Computed values

Task: estimate the PET-MAD-S 1.6+D3(BJ) (machine-learned potential) result for a 2D sheet of Be2PI [R3m] (2 layers thick).
Answer: cleaving energy 0.31 J m⁻²